First-principles data

When In3 Mn1 Ni2 in P4/mmm, no. 123 is calculated with DFT (PBEsol), the net spin moment is 0.00 μB/atom.